Simulation summary

a-Sc₂O₃ deposited on SiGe₃ | r²SCAN (remark: a learned potential made the glass; this method failed its lab check) | density of the dielectric 3.718 g/cc | ion-clamped dielectric constant of the insulator 4.258
a-Ti₀.₈Sr₀.₂O₁.₈ deposited on 4H-SiC | r²SCAN (remark: a learned potential made the glass) | density of the dielectric 3.453 g/cc | ion-clamped dielectric constant of the insulator 4.071
amorphous TiO2 on SiGe3 | r²SCAN (remark: a learned potential made the glass; this method failed its lab check) | density of the dielectric 3.211 g/cc | ion-clamped dielectric constant of the insulator 4.547
amorphous Sc0.7Ca0.3O1.35 on Si | r²SCAN (remark: a learned potential made the glass; this method failed its lab check) | density of the dielectric 3.400 g/cc | ion-clamped dielectric constant of the insulator 3.815